First-principles data

vitreous LaAlO3, reaction La-O + CH3OH → La-OCH3 + H-O of one molecule with one La-O bond, at one 2.33 Å bond picked as typical, with the attacked La bonded to 7 O, and the leaving O to 1 Al and 2 La at angles of 98° and 131° to the bond, at the transition state | r²SCAN+rVV10 (remark: a learned potential made the glass; other bonds change too; the attacked bond doesn't fully break; a higher saddle may lie on the way) | Bader charge of the attacked La: 2.17 e | Bader charge of the leaving O: -1.49 e | Bader charge of the molecule's O: -1.31 e | Bader charge of the transferred H: 0.59 e